Computed values

1. a-SiO₂ surface at a coverage of 4.1 OH/nm², band of the bend of OH bonded to Si (mixed with the motion of the slab's own bonds; Si-O stretch of OH bonded to Si; the 2nd highest in wavenumber of 3 such; one mode per cell) at the reacting site before the step O-H* + SiMe3(OEt) → O-SiMe2(OEt)* + CH4, simulation cell of 1.5 nm²: r²SCAN+rVV10 (remark: one small patch, and a learned potential made the glass; less sure, as it couples to atoms that were held) proportion of the band due to the named motion 59 %